Simulation summary

Task: estimate the r2SCAN on r2SCAN+rVV10 geometries result for a surface W atom (bonded to 10 W, and to Cl and W of the adsorbate; 0.1 Å above the adsorbate-free surface's top heavy atom) beside reacted WOCl4 (split into ClOW (on W) and 3 × Cl (on W)) on clean W(110) (coverage 0.88 per nm²) (remark: other products may be lower).
Answer: ground-state QTAIM charge of W 0.26 e and Bader charge on core-ionised W, counting the hole's positive charge -0.35 e